First-principles data

At the HSE06+BSE level, AlAgSiSe₄ (No. 82) (uniaxial [001] strain of +2%, laterally clamped) shows a refractive index n at 589 nm with electron-hole interaction of 2.831.
According to HSE06+BSE, tetragonal PbTiO3 (P4mm) has a refractive index n at 589 nm with electron-hole interaction of 2.651. Experimentally, it has a refractive index of 2.75 (tetragonal, at 589 nm).